DFT results

Crystal	Symmetry	Case	Method	Remark	Effective mass of electrons [m₀]
Na6O8SiW	P2	+1% biaxial (100) strain at constant perpendicular cell length	DFT-LDA	doubtful	3.52